DFT results

Calculations on a bilayer of WSiGeN4 (N-Ge-N-W-N-Si-N from the bottom) on WSi2N4 in AbBcBbA AbBcBbA stacking (stacking sequence read from the bottom up, capital letters denote anions, lattice-matched by strain) with rev-vdW-DF2 (remark: not checked against measurements) yield an energy relative to AbBcBbA BcCaCcB stacking of 59.75 meV per unit cell, an interlayer spacing between the facing atomic planes of 3.445 Å and an electrostatic potential step (vacuum above minus below) of 533.3 mV. Calculations on a bilayer of MoSiGeN4 (N-Ge-N-Mo-N-Si-N from the bottom) on MoSi2N4 in AbBcBbA AbBcBbA stacking (sites lettered from the bottom, anions in capitals, strained to a common lattice) with rev-vdW-DF2 (remark: not checked against measurements) yield an energy relative to AbBcBbA BcCaCcB stacking of 58.95 meV per unit cell, an interlayer spacing between the facing atomic planes of 3.434 Å and an electrostatic potential step (vacuum above minus below) of 559.9 mV. With rev-vdW-DF2, we obtain for a parallel bilayer of MoGe2N4 midway between AbBcBbA BcCaCcB and AbBcBbA CaAbAaC stacking (sites lettered from the bottom, anions in capitals) (remark: not checked against measurements) an energy relative to AbBcBbA BcCaCcB stacking of 14.12 meV per unit cell and an interlayer spacing between the facing atomic planes of 2.991 Å. Calculations on a bilayer of MoSiGeN4 (N-Si-N-Mo-N-Ge-N from the bottom) in AbBcBbA CaAbAaC stacking (stacking listed bottom to top, anions in uppercase) with r2SCAN+rVV10 (remark: not checked against measurements) yield an energy relative to AbBcBbA BcCaCcB stacking of -4.76 meV per unit cell, an electrostatic potential step (vacuum above minus below) of -1195.2 mV and an electron transfer from the lower layer to the upper of 2.76 ×10¹² cm⁻². Calculations on a bilayer of WSiGeN4 (N-Si-N-W-N-Ge-N from the bottom) on MoSi2N4 in AbBcBbA AbBcBbA stacking (stacking sequence read from the bottom up, capital letters denote anions, lattice-matched by strain) with optB86b-vdW (remark: not checked against measurements) yield an energy relative to AbBcBbA BcCaCcB stacking of 61.55 meV per unit cell, an interlayer spacing between the facing atomic planes of 3.479 Å and an electrostatic potential step (vacuum above minus below) of -545.5 mV.